DFT results

formula; system; method; remark; result
RuAl(110) with 1.0 Br per nm² on its terrace; etch step *AlBr + *Br → AlBr2(g) (the Al is an adatom, and takes Br from the terrace), 1.00 nm² cell; r2SCAN+rVV10; "its electronic state is in doubt; r2SCAN+rVV10's magnetism here may be an artefact"; zero-point-energy contribution to the activation barrier 0.00 eV
H-passivated AlN(0001) (2×2) surface with N adatoms; "reaction Al(CH3)3(g) + H* → Al(CH3)2* + CH4(g) (exchange with a surface group; the molecule's C atom bonds to the surface group's H atom, and the rest of the molecule stays on the surface) at a surface N adatom, 1.00 nm² cell"; r2SCAN+rVV10; -; "zero-point correction to the activation barrier (from an intermediate) -0.10 eV; ZPE(TS) − ZPE(separated reactants) 0.06 eV; ZPE(adsorbed state before reaction) − ZPE(separated reactants) 0.08 eV; change in the reaction energy on including ZPE, for separated reactants going to separated products 0.01 eV"
trimethylsilyl-passivated SiO₂ (101) surface (α-cristobalite model) with 2.4 ≡Si-O-SiMe3 and 2.4 OH per nm²; etch step (*O)Si(CH3)3 + SF4(g) → (*O)SiF(CH3)2 + CH3(SF3)(g) (SF4 replacing CH3), 1.63 nm² cell; r2SCAN+rVV10; -; "ZPE correction to Ea (from the adsorbed state) -0.02 eV; ΔZPE of the transition state relative to the separated reactants 0.01 eV; ZPE correction to E_ads before reaction 0.03 eV; zero-point correction to ΔEr, non-interacting reactants to non-interacting products 0.02 eV"
Cl-passivated Si(001)-(2×1); "reaction PH3(g) + Cl* → PH2* + HCl(g) (exchange with a surface group; the two bonds swap partners) at a surface Ge atom next to Si, 2.36 nm² cell"; r2SCAN+rVV10; -; "zero-point vibrational contribution to the activation energy out of the adsorbed precursor state -0.05 eV; ZPE(TS) − ZPE(separated reactants) -0.03 eV; ZPE(adsorbed state before reaction) − ZPE(separated reactants) 0.03 eV; change in the reaction energy on including ZPE, for separated reactants going to separated products -0.01 eV"
hydroxyl-covered α-Al₂O₃(0001) surface bearing 15.3 bridging OH groups nm⁻²; reaction O-H* + AlMe3 → O-AlMe2* + CH4 (first ligand exchange), 1.37 nm² cell; r2SCAN+rVV10; -; "zero-point vibrational contribution to the activation energy out of the adsorbed precursor state -0.12 eV; ZPE(TS) − ZPE(separated reactants) -0.03 eV; ZPE(adsorbed state before reaction) − ZPE(separated reactants) 0.10 eV; change in the reaction energy on including ZPE, for separated reactants going to separated products 0.03 eV"
Ge(100)-2×1 covered by OH and H (one each per dimer), same-side OH arrangement along the dimer row; reaction O-H* + ZrCl4 → O-ZrCl3* + HCl (first ligand exchange), 1.28 nm² cell; r2SCAN+rVV10; -; "zero-point vibrational contribution to the activation energy out of the adsorbed precursor state -0.12 eV; ZPE(TS) − ZPE(separated reactants) -0.07 eV; ZPE(adsorbed state before reaction) − ZPE(separated reactants) 0.05 eV; change in the reaction energy on including ZPE, for separated reactants going to separated products -0.08 eV"
otherwise H-passivated Si(110) surface; reaction H2Se(g) → SeH* + H* (dissociative adsorption) at two bonded surface atoms (bare Si and bare Si), 1.25 nm² cell; r2SCAN+rVV10; -; "zero-point vibrational contribution to the activation energy out of the adsorbed precursor state -0.05 eV; ZPE(TS) − ZPE(separated reactants) 0.02 eV; ZPE(adsorbed state before reaction) − ZPE(separated reactants) 0.07 eV; change in zero-point energy from the separated reactants to the product 0.09 eV"
stepped (0001) surface of 4H-SiC (bilayer step height), all other surface sites capped by H; reaction Cl* + H* → HCl(g) (recombinative desorption) at an atom of a step's edge and the lower terrace's nearest (C-Cl and Si-H), 2.62 nm² cell; r2SCAN+rVV10; -; "ZPE contribution to the activation energy -0.14 eV; zero-point correction to ΔE_rxn, to the separated products -0.12 eV"
hydroxylated beta-Ga₂O₃ (010) surface with 5.8 terminal and 5.8 bridging OH groups per square nanometre; reaction O-H* + SnMe4 → O-SnMe3* + CH4 (first ligand exchange), 1.37 nm² cell; r2SCAN+rVV10; -; "zero-point vibrational contribution to the activation energy out of the adsorbed precursor state -0.14 eV; ZPE(TS) − ZPE(separated reactants) -0.14 eV; ZPE(adsorbed state before reaction) − ZPE(separated reactants) 0.00 eV; change in the reaction energy on including ZPE, for separated reactants going to separated products -0.05 eV"
monolayer MoS2, with one top S in 16 missing; etch step SOCl2(g) → Cl (on 3 Mo) + SOCl (near the surface, with no covalent bond to it) (SOCl2 breaking its S-Cl bond), 1.40 nm² cell; r2SCAN+rVV10; -; "barrier ZPE correction (referenced to the adsorbed initial state) -0.02 eV; ΔZPE (separated reactants → TS) -0.01 eV; ΔE_ZPE of adsorption into the pre-reaction state 0.01 eV"
otherwise hydrogen-covered Si₀.₇₅Ge₀.₂₅(001)-(2×1) surface, epitaxially strained to the Si lattice parameter (−1.0%); reaction B2H6(g) → BH3* + BH3(g) (dissociative adsorption) at the two atoms of one dimer (bare Ge and bare Ge), 2.36 nm² cell; r2SCAN+rVV10; "one random arrangement of the alloy; the saddle covers only part of the step"; "zero-point vibrational contribution to the activation energy out of the adsorbed precursor state -0.08 eV; ZPE(TS) − ZPE(separated reactants) -0.05 eV"
GaN(10-10), with one NH2 on each top Ga and one H on each top N; "reaction N-GaMe2* + NH2 → N-GaMe(CH2)* + NH3 (hydrogen abstraction by a radical; following N-H* + GaMe3 → N-GaMe2* + CH4; the grafted Ga is bonded to one N and one NH2 of the surface), 0.99 nm² cell"; r2SCAN+rVV10; -; "ZPVE correction to ΔE‡ referenced to the adsorbed reactants -0.04 eV; ΔZPE (separated reactants → transition state) -0.01 eV; reaction zero-point energy change ΔZPE (infinitely separated reactants to infinitely separated products) 0.05 eV"